Computed values

NaBaUN₃ in C2/c by DFT-r2SCAN -> mean atomic volume 17.9 Å³/atom
ordered Hf₀.₇₅Ti₀.₂₅C in Pm-3m by DFT-r2SCAN -> mean atomic volume 12.0 Å³/atom
NaVMoO₆ in Cm by DFT-r2SCAN -> mean atomic volume 12.9 Å³/atom
K2BaNpF8 in I-4m2 by DFT-r2SCAN -> mean atomic volume 17.5 Å³/atom
RbAgPuTe₃ in Cmcm by r2SCAN+rVV10 -> mean atomic volume 33.8 Å³/atom
CsBiCo₂Cl₈ in R-3 by r2SCAN+U+rVV10 -> mean atomic volume 27.6 Å³/atom
KNaNb2O6 in Pm by DFT-r2SCAN -> mean atomic volume 12.7 Å³/atom
Fr₂KYBr₆ in Fm-3m by r2SCAN+rVV10 -> mean atomic volume 39.6 Å³/atom
Au₃Sn₂Sb₂ in C2/m by r2SCAN+rVV10 -> mean atomic volume 24.0 Å³/atom
Ag2Pt2US6 in C2/m by DFT-r2SCAN -> mean atomic volume 20.8 Å³/atom
Y₃MgAu₂ in P4/mmm by DFT-r2SCAN -> mean atomic volume 24.6 Å³/atom
Pt₄Zn₃Ga in I4/mmm by DFT-r2SCAN -> mean atomic volume 14.3 Å³/atom